Q: What does HSE06@PBE give for a sheet of SnGeBi4Te8?
A: The ionization potential is 5.19 eV.

Q: What does HSEsol give for a two-dimensional (2D) nanosheet of ScSbSTe₂ (remark: doubtful)?
A: The ionization potential is 5.90 eV.

Q: What does PBEsol+D3(BJ) give for a two-dimensional (2D) nanosheet of CuI (ΔL/L_0 = +3% along the in-plane direction orthogonal to a shortest lattice vector, other dimensions clamped)?
A: The ionization potential is 4.63 eV.

Q: What does PW91+U give for a two-dimensional (2D) nanosheet of NiI₂?
A: The ionization potential is 5.99 eV.

Q: What does rev-vdW-DF2 give for a sheet of GeSc2Se4 (+0.75% biaxial strain in its plane) (remark: doubtful)?
A: The ionization potential is 5.20 eV.

Task: estimate the r²SCAN result for a two-dimensional (2D) nanosheet of VOCl.
Answer: ionization potential 5.65 eV

Q: What does LAK give for a two-dimensional (2D) nanosheet of Mo₂ZrO₈?
A: The ionization potential is 9.21 eV.

Task: estimate the LDA result for a two-dimensional (2D) nanosheet of NbAlAs₂Br₂ (biaxial strain ε_∥ = -1.6%) (remark: doubtful).
Answer: ionization potential 5.40 eV

Q: What does PBE give for a two-dimensional (2D) nanosheet of NiCl₂?
A: The ionization potential is 6.68 eV.

Q: What does revPBE give for a two-dimensional (2D) nanosheet of ZrSe₂?
A: The ionization potential is 5.60 eV.

Q: What does HSEsol give for a two-dimensional (2D) nanosheet of ordered W₀.₅Mo₀.₅Te₂?
A: The ionization potential is 5.17 eV.

Task: estimate the PBEsol result for a two-dimensional (2D) nanosheet of InTe.
Answer: ionization potential 5.47 eV

Q: What does HSE06 give for a two-dimensional (2D) nanosheet of MoSSe (+1.2% uniaxial strain along the shortest lattice vector) (remark: doubtful)?
A: The ionization potential is 5.71 eV.

Task: estimate the PBE result for a two-dimensional (2D) nanosheet of AgP₂BiTe₆ (remark: doubtful).
Answer: ionization potential 5.24 eV

Task: estimate the PBE result for a sheet of CaSn3O4 (+1% biaxial strain in its plane) (remark: doubtful).
Answer: ionization potential 5.04 eV

Q: What does PBE+D3(BJ) give for a sheet of SnSSe?
A: The ionization potential is 6.12 eV.